InAl5N6 in #8, neutral aluminum vacancy (site 1 of 5), supercell size: 36 atoms | mBJ | total spin moment per cell: 3 Bohr magnetons | maximum local spin moment: 0.536 Bohr magnetons